{"compound": "magnesium telluride (MgTe)", "space_group": "F-43m", "method": "the relaxation of a second structure type (r2SCAN)", "E_g (DFT, rock-salt phase) [eV]": 0.99}